Relaxed structures from a DFT study of interstitial H in amorphous In-Al-Zn oxide (In:Al:Zn = 3:1:2)

They can include metastable forms and reference structures, such as a clean host or a free molecule. Learned potentials proposed many of the starting structures, and made any amorphous part.

A periodic cell (Al11HIn33O88Zn22, charge +1), relaxed in r2SCAN:
155
Lattice="12.4054 0 0 0 12.4054 0 0 0 12.4054" pbc="T T T"
Zn 0.822 6.145 0.021
Zn 10.978 7.642 0.024
O 2.577 7.246 0.102
O 8.358 9.517 0.086
O 5.164 9.752 0.181
O 1.789 4.539 0.309
In 7.614 1.814 0.38
In 3.915 5.722 0.422
O 8.226 4.07 0.557
In 10.3 4.518 0.682
O 11.732 9.376 0.704
O 3.695 0.284 0.792
Zn 0.788 2.861 0.947
In 6.656 8.367 0.895
Zn 10.575 1.126 1.15
In 9.883 10.349 1.161
In 5.426 11.555 1.255
O 11.341 2.847 1.486
O 12.109 6.596 1.507
In 3.227 8.922 1.464
In 3.933 2.351 1.615
O 7.676 6.532 1.596
O 4.766 7.474 1.732
O 6.081 2.372 1.779
O 0.842 11.546 1.868
O 4.27 4.408 2.079
In 6.694 4.57 2.096
O 8.711 1.819 2.342
O 1.942 2.019 2.251
O 9.947 8.435 2.449
O 10.214 12.014 2.433
In 12.265 8.458 2.643
O 10.038 5.35 2.684
Al 9.052 6.862 2.678
O 4.044 10.574 2.673
In 2.587 12.23 2.675
H 8.145 2.515 2.768
O 6.842 11.796 2.768
O 1.888 8.597 2.962
O 6.622 8.938 3.005
Zn 12.111 5.578 3.176
Zn 11.977 11.758 3.304
Zn 6.106 1.166 3.396
Al 5.448 7.658 3.384
O 4.171 1.08 3.505
Al 4.278 5.019 3.721
O 5.75 5.97 3.679
O 7.784 3.884 3.789
Zn 0.998 2.45 3.878
In 9.923 3.554 3.882
Al 6.954 10.439 3.89
In 8.864 0.314 3.961
O 12.117 3.88 4.049
O 11.693 9.956 4.142
O 2.7 5.616 4.16
O 8.623 7.263 4.338
O 0.319 0.712 4.438
O 12.351 7.08 4.368
O 8.621 10.655 4.406
Zn 2.243 7.475 4.5
O 2.214 11.276 4.641
O 4.376 8.173 4.702
In 9.825 9.035 4.652
O 7.184 1.11 4.925
O 10.045 1.743 4.964
O 4.743 3.858 4.966
In 3.988 10.263 4.951
Zn 4.091 2.038 5.162
O 5.964 10.627 5.31
Zn 6.701 4.106 5.416
O 2.177 2.465 5.511
Zn 0.639 10.163 5.525
O 10.062 4.471 5.874
Zn 11.482 0.861 5.962
Zn 12.037 4.072 5.989
In 2.708 4.631 6.02
In 8.921 6.198 6.043
In 1.819 0.307 6.12
O 1.558 8.541 6.174
Zn 5.34 7.187 6.327
O 6.82 5.878 6.383
O 10.331 7.982 6.39
In 12.277 7.199 6.485
O 12.369 11.617 6.718
O 0.826 5.325 6.79
O 3.774 6.238 6.832
O 4.876 1.61 6.887
In 6.981 1.158 6.961
O 11.917 2.475 7.103
O 7.596 3.259 7.126
O 3.369 10.939 7.079
In 9.702 2.765 7.233
Zn 6.508 10.27 7.157
O 9.063 0.721 7.326
O 8.398 9.827 7.32
O 5.199 8.79 7.586
O 3.018 3.691 7.855
In 2.873 8.958 7.86
O 1.805 0.762 8.134
Zn 1.324 2.639 8.057
O 8.888 6.299 8.142
Zn 9.209 8.279 8.089
Al 4.374 2.65 8.21
In 9.489 11.33 8.23
O 6.281 11.981 8.23
In 7.108 5.178 8.436
Zn 4.206 12.215 8.367
O 11.667 6.809 8.571
In 3.908 5.66 8.826
O 5.431 3.928 8.862
Zn 0.816 5.683 8.858
In 0.43 11.667 8.913
O 2.285 7.007 9.002
O 5.745 6.655 9.149
O 1.275 9.552 9.14
O 11.123 10.429 9.095
O 10.056 3.53 9.163
Al 5.627 8.383 9.297
O 4.071 1.542 9.494
Zn 11.693 8.617 9.489
O 1.119 3.943 9.645
O 11.323 0.809 9.726
In 10.086 5.834 9.921
O 6.869 9.515 9.92
O 9.587 8.186 10.02
O 4.07 8.827 10.053
O 8.765 11.859 10.123
In 11.801 2.77 10.306
In 6.683 11.81 10.335
Zn 8.615 3.065 10.374
O 8.02 4.975 10.398
O 4.485 11.592 10.466
In 1.974 8.214 10.708
O 6.942 2.201 10.793
O 3.564 4.913 10.759
O 1.386 11.937 10.773
Al 10.116 0.256 10.887
Al 8.151 8.715 10.899
In 5.395 3.558 10.957
O 0.027 7.492 11.095
In 3.007 0.775 11.16
Al 2.226 3.712 11.182
Al 4.071 10.108 11.247
O 11.351 4.575 11.283
O 1.188 2.218 11.502
O 7.126 7.394 11.506
O 9.569 1.731 11.762
O 3.712 2.709 11.928
Al 7.731 5.765 12.059
O 9.583 6.348 12.108
O 2.497 9.892 12.098
In 0.513 10.995 12.341
O 10.877 11.849 12.265
O 5.93 5.078 12.399
O 6.855 12.299 12.354

A periodic cell (Al11HIn33O88Zn22, charge +1), relaxed in HSE06:
155
Lattice="12.4054 0 0 0 12.4054 0 0 0 12.4054" pbc="T T T"
O 5.926 5.089 0.007
Zn 11.004 7.639 0.036
Zn 0.854 6.165 0.055
O 2.601 7.245 0.097
O 8.368 9.511 0.097
O 5.167 9.742 0.184
O 1.795 4.537 0.296
In 7.568 1.782 0.362
In 3.918 5.722 0.429
O 8.227 4.084 0.551
In 10.291 4.523 0.684
O 11.748 9.391 0.721
O 3.702 0.292 0.789
Zn 0.792 2.851 0.927
In 6.658 8.362 0.905
In 9.899 10.349 1.146
Zn 10.522 1.147 1.158
In 5.412 11.544 1.238
O 11.341 2.858 1.448
O 12.114 6.605 1.517
In 3.23 8.927 1.467
In 3.924 2.357 1.607
O 7.676 6.533 1.607
O 4.76 7.482 1.735
O 6.066 2.386 1.762
O 0.868 11.567 1.87
O 4.255 4.411 2.077
In 6.701 4.567 2.087
O 1.941 2.023 2.246
O 8.667 1.757 2.282
O 10.215 11.997 2.424
O 9.958 8.429 2.452
H 8.179 2.498 2.71
O 10.033 5.346 2.687
Al 9.057 6.863 2.68
In 12.266 8.459 2.651
O 4.033 10.575 2.672
O 6.816 11.781 2.748
In 2.611 12.233 2.679
O 1.884 8.59 2.945
O 6.616 8.929 3.002
Zn 12.091 5.587 3.19
Zn 11.984 11.75 3.292
Zn 6.104 1.165 3.378
Al 5.434 7.659 3.383
O 4.168 1.102 3.497
Al 4.278 5.017 3.719
O 5.745 5.971 3.669
O 7.782 3.86 3.767
In 8.849 0.299 3.93
Zn 0.972 2.452 3.86
In 9.901 3.585 3.926
Al 6.941 10.435 3.878
O 12.09 3.882 4.054
O 11.698 9.948 4.145
O 2.711 5.615 4.178
O 8.644 7.255 4.342
O 0.274 0.723 4.448
O 12.365 7.084 4.374
O 8.612 10.643 4.384
Zn 2.235 7.479 4.492
In 9.824 9.036 4.636
O 4.37 8.181 4.703
O 2.236 11.318 4.668
O 7.178 1.065 4.915
O 10.014 1.741 4.899
O 4.747 3.861 4.96
In 3.987 10.268 4.981
Zn 4.084 2.048 5.17
O 5.963 10.61 5.301
Zn 6.703 4.109 5.411
O 2.165 2.479 5.497
Zn 0.637 10.173 5.543
O 10.045 4.479 5.899
Zn 11.401 0.861 5.966
Zn 12.033 4.065 5.995
In 2.713 4.637 6.028
In 1.727 0.361 6.083
In 8.924 6.216 6.059
O 1.546 8.54 6.192
Zn 5.34 7.18 6.333
O 6.837 5.868 6.391
O 10.334 7.982 6.373
In 12.275 7.201 6.482
O 12.338 11.622 6.718
O 0.824 5.33 6.782
O 3.789 6.215 6.85
In 7.002 1.15 6.944
O 4.9 1.614 6.885
O 11.892 2.472 7.1
O 7.6 3.241 7.127
Zn 6.527 10.255 7.148
O 3.41 10.862 7.098
O 9.105 0.727 7.298
In 9.695 2.786 7.273
O 8.425 9.847 7.341
O 5.25 8.762 7.596
O 3.029 3.679 7.849
In 2.864 8.947 7.878
O 1.777 0.747 8.095
Zn 1.332 2.634 8.065
O 8.882 6.307 8.148
Zn 9.233 8.29 8.096
Al 4.384 2.639 8.212
In 9.505 11.348 8.235
O 6.309 11.981 8.22
Zn 4.226 12.195 8.342
In 7.107 5.182 8.444
O 11.667 6.826 8.568
Zn 0.819 5.698 8.85
In 3.914 5.653 8.834
O 5.432 3.921 8.874
In 0.432 11.676 8.921
O 2.303 7.011 9.009
O 11.134 10.448 9.095
O 10.048 3.533 9.181
O 5.744 6.638 9.173
O 1.28 9.549 9.16
Al 5.638 8.367 9.305
O 4.04 1.508 9.462
Zn 11.721 8.631 9.499
O 1.114 3.947 9.638
O 11.331 0.833 9.751
In 10.076 5.852 9.93
O 6.882 9.497 9.938
O 9.595 8.185 10.032
O 4.08 8.823 10.051
O 8.768 11.878 10.11
In 11.802 2.789 10.315
In 6.691 11.745 10.32
Zn 8.624 3.095 10.433
O 8.028 5.002 10.4
O 4.498 11.575 10.466
In 1.988 8.214 10.715
O 6.929 2.252 10.817
O 3.568 4.911 10.76
O 1.395 11.937 10.781
Al 10.117 0.261 10.892
Al 8.163 8.698 10.919
In 5.393 3.589 10.97
O 0.052 7.497 11.105
In 3.024 0.767 11.153
Al 2.23 3.709 11.176
Al 4.077 10.098 11.248
O 11.315 4.577 11.275
O 1.195 2.223 11.483
O 7.127 7.395 11.526
O 9.535 1.71 11.775
O 3.718 2.703 11.913
Al 7.742 5.772 12.072
O 9.588 6.36 12.123
O 2.507 9.883 12.101
O 10.88 11.841 12.256
O 6.82 12.285 12.32
In 0.519 11.016 12.355

A periodic cell (Al11HIn33O88Zn22, charge +1), relaxed in r2SCAN:
155
Lattice="12.4054 0 0 0 12.4054 0 0 0 12.4054" pbc="T T T"
O 6.994 12.278 0.032
Zn 0.879 6.158 0.053
O 2.631 7.213 0.065
O 8.368 9.378 0.098
O 5.235 9.706 0.175
O 1.872 4.532 0.302
In 3.961 5.68 0.418
In 7.777 1.794 0.483
O 8.277 4.017 0.53
In 10.377 4.529 0.669
O 11.63 9.322 0.714
O 3.753 0.28 0.791
Zn 0.885 2.834 0.895
In 6.642 8.281 0.945
In 9.829 10.402 1.043
Zn 10.587 1.134 1.228
In 5.472 11.526 1.238
O 11.454 2.842 1.305
O 12.011 6.468 1.444
In 3.188 8.934 1.434
In 3.977 2.366 1.634
O 7.601 6.43 1.631
O 6.119 2.308 1.735
O 4.723 7.466 1.782
O 0.897 11.5 1.837
In 6.753 4.383 2.051
O 1.989 1.993 2.227
O 4.477 4.468 2.176
O 8.98 1.833 2.289
O 10.258 11.876 2.431
In 12.15 8.345 2.633
O 4.062 10.56 2.648
O 9.983 5.251 2.7
Al 8.999 6.725 2.682
O 9.898 8.271 2.703
In 2.64 12.207 2.653
O 1.773 8.547 2.832
O 6.851 11.817 2.796
O 6.563 8.977 3.057
Zn 12.032 5.466 3.158
Zn 12.023 11.644 3.272
Zn 6.132 1.208 3.389
Al 5.232 7.871 3.44
O 4.202 1.095 3.49
In 8.84 0.325 3.828
Zn 0.92 2.409 3.775
In 9.703 3.383 3.779
Al 4.368 5.119 3.817
O 7.67 4.051 3.877
Al 6.93 10.473 3.934
O 11.989 3.755 3.969
O 2.727 5.625 4.131
O 5.644 6.309 4.082
O 11.725 9.889 4.18
H 7.31 6.635 4.275
O 8.251 6.955 4.311
O 12.389 6.963 4.317
O 0.231 0.685 4.387
Zn 2.19 7.498 4.424
O 8.602 10.678 4.417
O 4.107 8.365 4.691
In 9.821 9.119 4.72
O 2.237 11.365 4.681
O 7.216 1.199 4.896
O 9.976 1.664 4.998
O 4.752 3.879 5.011
Zn 4.074 2.057 5.14
In 4.002 10.394 5.111
O 2.144 2.493 5.396
O 6.003 10.689 5.393
Zn 6.688 3.93 5.533
Zn 0.68 10.154 5.553
O 10.017 4.333 5.829
Zn 11.364 0.731 5.932
Zn 11.988 3.944 5.895
In 2.639 4.618 5.974
In 1.676 0.443 6.053
In 8.925 6.031 6.096
Zn 5.341 7.017 6.226
O 10.22 7.77 6.219
O 1.478 8.482 6.166
In 12.238 7.112 6.415
O 6.847 5.738 6.46
O 12.348 11.586 6.711
O 4.855 1.522 6.844
O 0.748 5.221 6.757
O 3.704 6.241 6.812
In 6.979 1.038 6.914
O 11.939 2.369 7.052
In 9.709 2.658 7.22
O 7.593 3.132 7.189
O 8.51 9.752 7.217
Zn 6.566 10.16 7.244
O 3.412 10.777 7.177
O 9.062 0.622 7.338
O 5.288 8.622 7.488
O 3.014 3.624 7.795
In 2.881 8.782 7.799
O 1.837 0.735 8.086
Zn 1.288 2.618 8.073
Zn 9.127 8.208 8.14
Al 4.35 2.554 8.172
O 8.879 6.253 8.189
In 9.472 11.254 8.279
O 6.309 11.937 8.264
Zn 4.204 12.109 8.389
In 7.101 5.074 8.475
O 11.668 6.817 8.501
O 5.42 3.81 8.841
In 3.889 5.556 8.78
Zn 0.788 5.66 8.827
In 0.467 11.627 8.889
O 2.293 6.941 8.997
O 10.077 3.491 9.123
O 1.294 9.494 9.098
O 11.14 10.406 9.135
O 5.711 6.51 9.175
Al 5.667 8.242 9.214
Zn 11.759 8.593 9.442
O 4.093 1.471 9.495
O 1.132 3.933 9.627
O 11.377 0.79 9.694
O 7.018 9.25 9.703
In 10.092 5.777 9.904
O 4.144 8.798 9.989
O 9.642 8.089 10.067
O 8.764 11.872 10.145
In 11.806 2.751 10.323
Zn 8.651 2.987 10.362
O 8.009 4.865 10.405
In 6.69 12.256 10.365
O 4.581 11.594 10.519
O 3.598 4.859 10.728
In 2.035 8.198 10.675
O 6.956 2.058 10.788
O 1.391 11.894 10.77
Al 10.164 0.254 10.852
In 5.413 3.473 10.928
Al 8.142 8.587 10.888
O 0.081 7.487 11.082
In 3.017 0.728 11.186
Al 2.265 3.698 11.154
O 11.371 4.6 11.219
Al 4.185 10.057 11.208
O 1.253 2.196 11.448
O 7.097 7.306 11.546
O 9.63 1.756 11.669
O 3.749 2.683 11.948
O 2.57 9.872 12.033
Al 7.723 5.681 12.054
O 9.547 6.299 12.131
O 10.902 11.854 12.243
Zn 10.952 7.617 12.3
In 0.508 10.931 12.328
O 5.942 4.968 12.368

A periodic cell (Al11HIn33O88Zn22, charge +1), relaxed in HSE06:
155
Lattice="12.4054 0 0 0 12.4054 0 0 0 12.4054" pbc="T T T"
O 2.682 7.211 0.042
O 6.981 12.296 0.008
Zn 0.919 6.191 0.09
O 8.358 9.373 0.148
O 5.269 9.69 0.153
O 1.892 4.542 0.295
In 3.972 5.668 0.421
In 7.763 1.787 0.492
O 8.276 4.007 0.529
In 10.379 4.551 0.677
O 11.626 9.335 0.713
O 3.761 0.297 0.779
Zn 0.899 2.837 0.882
In 6.628 8.26 0.998
In 9.841 10.426 1.006
Zn 10.566 1.17 1.214
In 5.464 11.519 1.193
O 11.461 2.864 1.263
O 11.998 6.447 1.435
In 3.197 8.935 1.418
In 3.976 2.373 1.633
O 6.107 2.305 1.727
O 7.576 6.402 1.677
O 4.713 7.468 1.809
O 0.916 11.542 1.818
In 6.754 4.359 2.046
O 1.994 2.01 2.227
O 4.498 4.482 2.19
O 8.966 1.835 2.284
O 10.253 11.886 2.401
In 12.126 8.327 2.619
O 4.048 10.568 2.591
In 2.662 12.211 2.646
O 9.974 5.231 2.713
Al 8.986 6.698 2.709
O 9.902 8.227 2.721
O 1.743 8.532 2.755
O 6.834 11.806 2.751
O 6.542 8.973 3.073
Zn 12.02 5.463 3.169
Zn 12.025 11.646 3.244
Zn 6.121 1.183 3.377
O 4.193 1.117 3.484
Al 5.195 7.893 3.467
In 8.84 0.323 3.805
Zn 0.908 2.408 3.774
In 9.676 3.394 3.803
Al 4.376 5.131 3.833
O 7.644 4.017 3.866
Al 6.915 10.486 3.907
O 11.966 3.749 3.976
O 2.734 5.616 4.139
O 5.61 6.354 4.158
O 11.721 9.893 4.154
H 7.301 6.619 4.299
O 8.24 6.922 4.334
O 0.042 6.96 4.299
O 0.196 0.687 4.392
Zn 2.158 7.5 4.37
O 8.591 10.672 4.384
O 4.023 8.408 4.648
In 9.82 9.126 4.692
O 2.258 11.406 4.701
O 7.208 1.125 4.886
O 9.946 1.674 4.974
O 4.755 3.888 5.02
Zn 4.066 2.07 5.147
In 3.982 10.396 5.147
O 2.134 2.499 5.401
O 5.98 10.702 5.355
Zn 6.698 3.936 5.542
Zn 0.65 10.168 5.554
Zn 11.316 0.741 5.939
Zn 11.966 3.954 5.9
O 9.99 4.355 5.861
In 1.615 0.474 6.035
In 2.641 4.629 5.978
O 10.262 7.755 6.12
In 8.956 6.094 6.152
Zn 5.375 6.964 6.244
O 1.444 8.499 6.18
In 12.234 7.116 6.396
O 6.896 5.7 6.488
O 0.75 5.231 6.744
O 12.325 11.594 6.716
O 4.87 1.517 6.842
O 3.714 6.232 6.828
In 6.997 1.034 6.899
O 11.923 2.375 7.049
In 9.702 2.674 7.233
O 7.592 3.101 7.197
O 8.541 9.784 7.215
Zn 6.593 10.172 7.17
O 3.463 10.699 7.214
O 9.099 0.627 7.314
O 5.419 8.584 7.447
O 3.026 3.617 7.789
In 2.829 8.765 7.807
O 1.814 0.725 8.059
Zn 1.294 2.619 8.064
Al 4.354 2.537 8.171
O 8.838 6.333 8.235
In 9.502 11.274 8.268
O 6.338 11.941 8.26
Zn 8.806 8.286 8.36
Zn 4.237 12.076 8.397
In 7.107 5.05 8.489
O 11.667 6.819 8.49
In 3.887 5.538 8.78
Zn 0.791 5.68 8.818
O 5.424 3.785 8.851
In 0.467 11.642 8.9
O 2.317 6.955 9.001
O 10.063 3.503 9.12
O 1.29 9.496 9.119
O 5.703 6.468 9.175
Al 5.706 8.195 9.168
O 11.147 10.44 9.159
Zn 11.748 8.596 9.429
O 4.08 1.441 9.481
O 1.127 3.944 9.619
O 7.191 9.029 9.625
O 11.388 0.829 9.712
In 10.089 5.795 9.894
O 4.211 8.811 9.946
O 8.761 11.907 10.114
O 9.712 8.073 10.188
In 11.809 2.781 10.319
Zn 8.671 3.013 10.41
O 8.02 4.883 10.41
In 6.699 12.337 10.352
O 4.619 11.589 10.524
O 3.601 4.85 10.718
In 2.05 8.205 10.676
Al 10.166 0.263 10.841
O 6.952 2.085 10.796
O 1.399 11.896 10.78
In 5.404 3.479 10.93
Al 8.187 8.505 10.995
Al 2.268 3.703 11.149
O 0.123 7.481 11.091
In 3.022 0.73 11.186
O 11.319 4.606 11.201
Al 4.22 10.043 11.189
O 1.26 2.21 11.432
O 7.078 7.284 11.615
O 9.608 1.735 11.689
O 3.753 2.683 11.945
O 2.604 9.859 12.006
Al 7.725 5.66 12.08
O 9.525 6.301 12.181
O 10.908 11.844 12.212
Zn 10.961 7.616 12.264
In 0.509 10.943 12.332
O 5.935 4.949 12.369

A periodic cell (Al11HIn33O88Zn22, charge -1), relaxed in r2SCAN:
155
Lattice="12.4054 0 0 0 12.4054 0 0 0 12.4054" pbc="T T T"
In 0.554 11.048 0
O 5.927 5.124 0.094
O 2.491 7.227 0.09
Zn 10.942 7.57 0.144
O 5.344 9.746 0.099
O 6.942 12.391 0.062
O 1.885 4.51 0.257
In 3.882 5.746 0.418
In 7.747 1.881 0.537
O 8.221 4.063 0.556
In 10.325 4.39 0.595
O 11.877 9.427 0.743
O 3.776 0.309 0.771
Zn 0.934 2.835 0.925
In 6.744 8.351 0.873
In 9.942 10.296 1.05
In 5.472 11.514 1.229
Zn 10.627 1.064 1.299
O 11.486 2.768 1.26
O 12.166 6.494 1.496
In 3.125 8.899 1.47
In 4.007 2.374 1.578
O 7.722 6.523 1.609
O 4.733 7.52 1.673
O 6.163 2.498 1.848
O 0.889 11.637 1.919
O 10.021 8.215 1.951
O 4.212 4.423 2.062
In 6.746 4.612 2.183
O 8.996 1.849 2.309
O 2.014 2.012 2.277
O 10.292 11.837 2.452
O 10.04 5.206 2.567
Al 9.187 6.793 2.591
O 4.077 10.515 2.591
In 12.155 8.361 2.716
In 2.699 12.232 2.654
O 6.82 11.82 2.801
O 1.791 8.598 2.975
O 6.624 8.921 3.013
Zn 12.089 5.425 3.12
Al 5.36 7.712 3.331
O 4.262 1.128 3.428
Zn 6.171 1.24 3.388
Zn 12.034 11.526 3.393
Al 4.228 5.032 3.689
O 5.668 6.032 3.657
In 8.879 0.3 3.824
In 9.744 3.395 3.781
Zn 0.929 2.276 3.862
O 12.032 3.706 3.945
Al 6.917 10.441 3.894
O 7.792 4.267 4.027
O 2.661 5.63 4.15
O 11.54 9.803 4.238
O 9.127 7.261 4.281
O 8.593 10.647 4.323
O 12.347 6.899 4.371
O 0.218 0.575 4.532
Zn 2.146 7.479 4.513
O 2.461 11.475 4.615
O 4.314 8.194 4.678
O 7.264 1.226 4.892
O 4.646 3.818 4.902
O 9.995 1.671 4.971
Zn 3.993 1.958 5.125
In 3.999 10.249 5.088
In 9.613 9.133 5.177
O 5.996 10.617 5.367
O 2.106 2.402 5.501
Zn 6.538 3.859 5.494
O 10.031 4.428 5.806
In 8.585 5.952 5.79
Zn 11.984 3.958 5.854
Zn 11.334 0.799 6.033
In 2.666 4.562 5.965
Zn 0.024 9.832 6.021
In 1.667 0.155 6.132
O 1.472 8.46 6.208
Zn 5.246 7.128 6.271
O 6.585 5.693 6.376
H 8.131 7.844 6.41
In 12.22 6.991 6.471
O 10.885 8.566 6.732
O 4.955 1.63 6.785
O 0.782 5.149 6.787
O 3.633 6.245 6.815
In 7.048 1.078 6.919
O 12.168 11.552 6.861
O 11.869 2.448 7.099
O 7.589 3.196 7.166
O 8.577 9.985 7.174
Zn 6.612 10.2 7.245
O 3.313 10.833 7.151
In 9.709 2.838 7.275
O 9.13 0.765 7.412
O 5.174 8.735 7.485
O 3.035 3.617 7.798
Zn 9.056 8.125 7.908
In 2.799 8.83 7.862
Zn 1.299 2.606 7.977
O 8.924 6.063 8.025
O 1.701 0.712 8.1
Al 4.386 2.562 8.158
O 6.316 11.98 8.246
In 9.57 11.358 8.331
In 7.075 5.112 8.402
Zn 4.242 12.059 8.368
O 11.685 6.682 8.577
O 5.4 3.842 8.843
In 3.866 5.579 8.776
Zn 0.839 5.605 8.867
In 0.417 11.655 9.018
O 5.689 6.574 9.092
O 2.263 6.962 9.068
O 1.211 9.507 9.129
O 10.095 3.586 9.246
Al 5.603 8.3 9.18
O 4.055 1.379 9.364
O 11.102 10.497 9.41
Zn 11.59 8.592 9.462
O 1.214 3.881 9.63
O 6.967 9.303 9.609
O 11.371 0.856 9.78
In 10.146 5.803 9.833
O 9.544 8.096 9.822
O 4.089 8.815 9.988
O 8.737 11.981 10.152
In 11.894 2.773 10.384
Zn 8.608 2.995 10.359
O 7.702 4.772 10.422
In 6.672 12.325 10.383
O 4.598 11.585 10.51
O 3.642 4.923 10.743
In 1.894 8.239 10.742
O 6.917 2.081 10.782
Al 8.141 8.648 10.758
O 1.455 11.905 10.813
Al 10.132 0.317 10.921
In 5.567 3.693 10.953
In 3.091 0.749 11.147
Al 2.362 3.672 11.15
O 12.326 7.511 11.107
Al 4.195 10.052 11.219
O 11.569 4.625 11.316
O 1.352 2.171 11.476
O 7.15 7.35 11.479
O 9.586 1.837 11.703
O 3.878 2.695 11.851
O 9.559 6.193 11.921
Al 7.718 5.717 12.036
O 2.61 9.888 12.074
Zn 0.716 6 12.297
O 8.407 9.496 12.332
O 10.891 11.913 12.288

A periodic cell (Al11HIn33O88Zn22, charge -1), relaxed in HSE06:
155
Lattice="12.4054 0 0 0 12.4054 0 0 0 12.4054" pbc="T T T"
In 0.557 11.062 0.019
O 6.933 12.383 0.045
O 5.913 5.118 0.104
O 2.495 7.21 0.093
O 5.369 9.729 0.056
Zn 10.933 7.546 0.16
O 1.895 4.5 0.255
In 3.875 5.731 0.425
In 7.723 1.865 0.536
O 8.216 4.051 0.538
In 10.309 4.377 0.597
O 3.784 0.323 0.763
O 11.881 9.443 0.758
Zn 0.938 2.821 0.917
In 6.736 8.335 0.869
In 9.95 10.287 1.036
O 11.482 2.762 1.224
In 5.462 11.496 1.187
Zn 10.592 1.07 1.277
O 12.153 6.486 1.51
In 3.117 8.9 1.461
In 4.001 2.376 1.576
O 7.718 6.51 1.607
O 4.719 7.525 1.667
O 6.152 2.498 1.826
O 10.026 8.192 1.949
O 0.937 11.622 1.931
O 4.203 4.423 2.072
In 6.732 4.604 2.165
O 8.972 1.826 2.293
O 2.014 2.008 2.274
O 10.289 11.824 2.429
O 4.065 10.514 2.517
O 10.023 5.183 2.564
Al 9.18 6.775 2.59
In 12.151 8.351 2.714
In 2.741 12.221 2.671
O 6.798 11.806 2.768
O 1.779 8.584 2.95
O 6.608 8.915 2.996
Zn 12.053 5.426 3.143
Al 5.336 7.724 3.324
O 4.263 1.167 3.418
Zn 6.173 1.23 3.37
Zn 12.034 11.526 3.365
Al 4.223 5.041 3.695
O 5.652 6.048 3.658
In 8.868 0.272 3.797
In 9.704 3.376 3.787
Zn 0.927 2.281 3.855
O 12.002 3.694 3.946
Al 6.899 10.439 3.868
O 7.756 4.213 3.979
O 2.664 5.636 4.171
O 11.537 9.8 4.225
O 9.126 7.241 4.279
O 8.582 10.618 4.287
O 12.341 6.906 4.38
O 0.23 0.563 4.524
Zn 2.15 7.495 4.503
O 4.298 8.213 4.676
O 2.591 11.54 4.673
O 7.26 1.152 4.885
O 9.992 1.637 4.911
O 4.637 3.843 4.921
Zn 3.989 1.977 5.128
In 9.614 9.122 5.147
In 4.021 10.228 5.228
O 6.01 10.618 5.354
O 2.095 2.416 5.505
Zn 6.541 3.912 5.486
O 9.994 4.414 5.816
Zn 11.961 3.962 5.85
In 8.628 5.994 5.851
Zn 11.318 0.818 6.016
In 2.672 4.574 5.977
Zn 12.402 9.837 6.023
In 1.637 0.183 6.112
O 1.471 8.468 6.231
Zn 5.249 7.122 6.272
O 6.628 5.714 6.38
H 8.192 7.867 6.403
In 12.243 7.006 6.474
O 10.885 8.555 6.7
O 4.959 1.643 6.79
O 0.775 5.155 6.774
O 3.643 6.239 6.839
In 7.048 1.104 6.905
O 12.179 11.564 6.851
O 11.841 2.457 7.096
O 7.59 3.206 7.168
O 8.615 10.011 7.168
Zn 6.658 10.21 7.227
O 3.335 10.763 7.229
In 9.702 2.863 7.323
O 9.133 0.8 7.411
O 5.264 8.737 7.444
O 3.03 3.621 7.801
Zn 9.102 8.163 7.931
In 2.75 8.818 7.923
Zn 1.296 2.605 7.971
O 1.683 0.706 8.079
O 8.917 6.074 8.068
Al 4.377 2.562 8.163
O 6.341 12.002 8.243
In 9.562 11.397 8.323
In 7.068 5.116 8.41
Zn 4.268 12.04 8.403
O 11.689 6.689 8.574
O 5.389 3.843 8.847
In 3.873 5.582 8.79
Zn 0.841 5.604 8.856
In 0.413 11.681 9.029
O 5.685 6.579 9.079
O 2.265 6.964 9.089
Al 5.627 8.307 9.141
O 1.174 9.495 9.179
O 10.089 3.607 9.277
O 4.03 1.375 9.362
O 11.097 10.543 9.382
Zn 11.6 8.623 9.496
O 1.204 3.879 9.631
O 6.997 9.279 9.607
O 11.381 0.89 9.802
In 10.171 5.819 9.839
O 9.572 8.113 9.848
O 4.098 8.833 9.921
O 8.742 12.001 10.14
In 11.903 2.791 10.413
Zn 8.602 3.01 10.4
O 7.644 4.753 10.427
In 6.684 12.342 10.379
O 4.61 11.585 10.509
O 3.642 4.922 10.744
O 6.902 2.078 10.79
In 1.878 8.224 10.772
Al 8.15 8.632 10.771
O 1.455 11.903 10.829
Al 10.138 0.318 10.918
In 5.567 3.694 10.954
Al 2.37 3.669 11.149
O 12.319 7.506 11.128
In 3.094 0.75 11.155
Al 4.209 10.035 11.189
O 11.569 4.625 11.337
O 1.365 2.172 11.467
O 7.157 7.339 11.487
O 9.564 1.814 11.718
O 3.883 2.7 11.849
O 9.55 6.167 11.901
Al 7.71 5.703 12.033
O 2.629 9.857 12.047
Zn 0.716 5.986 12.326
O 8.419 9.476 12.344
O 10.899 11.902 12.275
